First-principles data

r2SCAN meta-GGA predicts that C bound to the V vacancy in NV$_2$ (P-31m, no. 162) (C next to 6 V, host N displaced off the lattice sites) has an energy quantum of the softest of the three localised carbon vibrations with the host held fixed of 82 meV, a C vibrational energy ħω (middle of three modes, frozen host lattice) of 84 meV and an energy of the highest of the three local vibrational modes of C in a frozen host lattice of 86 meV.

HISS predicts that As on Zn's site in wurtzite ZnO (P63mc) (net spin 1 μB at charge +2 and 0 μB at charge +1) (remark: one charge is never the lowest (negative U)) has a ΔQ (+2/+1) of 7.16 amu^½ Å and a ΔR$_{max}$ between charge states +2 and +1 of 1.20 Å.

RPBE on r2SCAN+rVV10 geometries gives one Sr atom on free-standing nanoporous graphene with a F-terminated one-ring pore (6 C atoms removed, 6 rim atoms each bonded to one F) (remark: not checked against measurements; a trap on the path costs more to leave; leaving the opening costs more) a through-plane migration barrier across the sheet from the landing site of 0.08 eV.

HISS predicts that N on O's site near the interface of amorphous Al2O3 on amorphous InGaZnO4 (6.6 Å into the amorphous InGaZnO4 from interface 2, at a site bonded to 2 Ga + 1 In + 1 Zn) (remark: one site in one model; a metastable level in HSE06; the glass itself may hold the carrier; includes a wider rearrangement of the stack; not converged with the cell's size; an unsure charge correction; its depth differs with its charge; the same calculation in HSE06 missed its lab check) has a thermodynamic transition level ε(+3/+2) relative to the valence band maximum of amorphous InGaZnO$_4$ of 2.94 eV.

r2SCAN meta-GGA gives an In atom (with a share of the trapped electrons; neighbours O at 2.03, 2.16 and 2.19 Å; nearest metal Zn at 2.69 Å; 1.64 Å from the defect) at an O vacancy with one H 3.5 Å away (charge -1; as H on metal; the missing O was bonded to 2 In and 1 Zn; the metals nearest to the vacant site are In at 1.6 Å, Zn at 1.7 Å, Zn at 1.8 Å, In at 3.6 Å and Zn at 4.0 Å) in non-crystalline In–Ga–Zn oxide with [In]:[Ga]:[Zn] = 2:1:2 (remark: such values missed their lab check, which had only other elements; a learned potential made the glass; metals trap two of the electrons, and in HSE06 such forms are almost never as stable as charge +1) a ¹¹⁵In quadrupolar coupling constant C_Q of -353 MHz and a quadrupolar asymmetry parameter η$_Q$ of 0.55.

RPBE//rev-vdW-DF2 predicts that the Ti(CH$_3$)* ⟶ Ti* + CH$_3$* dissociation on the mixed Si/Ti-terminated (0001) facet of Ti$_5$Si$_3$ (remark: this method puts whole depositions too far uphill; the program warned about an electronic state) has a reaction energy E$_{rxn}$, non-interacting separate adsorbates of -0.36 eV.

PBEsol on HSE06 geometries predicts that a pair made of a Mg dopant on a Zr site and a C dopant on an O site in baddeleyite (O$_2$Zr) (charge -1, spin 1/2, on the O site with 3 Zr at a mean 2.09 Å, about C1 symmetry, nucleus: C with 1 O at 1.40 Å, 3 Zr at 2.27 to 2.61 Å and 1 Mg at 2.50 Å, part of the defect and with the most spin) (remark: this charge is never the stable one) has a carbon-13 contact hyperfine coupling of 35.3 MHz, a ¹³C anisotropic hyperfine parameter b (A∥ = a + 2b) of 48.7 MHz and a ∫(ρ↑ − ρ↓) dV over the atom's Voronoi cell of 0.548 electrons.

HSE06 on r2SCAN geometries gives an O atom (bonded to 2 In and 1 Zn; 3.88 Å from the defect) at interstitial H (charge -1; as a hydroxyl; nearest metals In at 2.4 Å, In at 2.6 Å, Zn at 2.7 Å, Zn at 2.7 Å and In at 2.8 Å) in amorphous In-Zn oxide (In:Zn = 2:1) (remark: such values missed their lab check; a learned potential made the glass; it may ionize in a larger cell; metals trap two of the electrons, and in HSE06 such forms are almost never as stable as charge +1; the sign means little, as η is near 1) a C_Q (e²qQ/h) of ¹⁷O of -4.33 MHz.